Simulation summary

According to AM05, ThBiTe (P4/nmm, No. 129) has a formation enthalpy of -0.92 eV/atom.

According to DFT (r2SCAN), Sr2ZrGeO6 (Fm-3m) has a formation enthalpy of -3.06 eV/atom.